DFT results

PBE gives trigonal B4N3P (No. 156) (remark: doubtful: it includes the strain energy of another functional's geometry) an energy of formation of -0.56 eV per atom.
PW91 predicts that rhombohedral LaLuO6ScY (No. 146) has an energy of formation of -3.55 eV per atom.
PBE gives rhombohedral AgAu4La2Pb (No. 166) an energy of formation of -0.63 eV per atom.
PBE predicts that hexagonal CNa6Se (No. 187) (remark: doubtful: it includes the strain energy of another functional's geometry) has an energy of formation of 0.12 eV per atom.
rev-vdW-DF2 gives monoclinic ordered Sn0.75Ge0.25S (No. 8) an energy of formation of -0.51 eV per atom.
PBEsol gives trigonal AsGa3InP3 (No. 156) an energy of formation of -0.30 eV per atom.
r2SCAN gives Cs2CuInCl6 (Fm-3m) an energy of formation of -1.64 eV per atom.
SevenNet-l3i5 (machine-learned potential) gives trigonal Cu2MnN2 (No. 164) (remark: doubtful: it relaxed to a cell whose proportions differ from the given one's by over 8%) an energy of formation of 0.25 eV per atom.
PBEsol predicts that cubic BiHf2LiO6 (No. 225) has an energy of formation of -2.51 eV per atom.
MACE-MPA-0 (machine-learned potential) predicts that orthorhombic Bi2MgO5 (No. 63) has an energy of formation of -1.53 eV per atom.
PBE gives tetragonal AgCsO (No. 139) an energy of formation of -0.80 eV per atom.
r2SCAN predicts that hexagonal tantalum diboride (No. 194) has an energy of formation of -0.69 eV per atom. As measured, TaB2 (hexagonal, P6/mmm) has a formation enthalpy of -209.2 kJ/mol (298 K).
LDA gives InGaSe2 (I4cm) (remark: doubtful: it includes the strain energy of another functional's geometry) an energy of formation of -0.47 eV per atom.
PBEsol gives hexagonal AsBrNi2 (No. 187) an energy of formation of -0.12 eV per atom.
r2SCAN+D3(BJ) predicts that monoclinic Pt2TaTe6 (No. 12) has an energy of formation of -0.33 eV per atom.
MACE-MPA-0 (machine-learned potential) predicts that tetragonal BaCa2PbSe (No. 123) has an energy of formation of -0.90 eV per atom.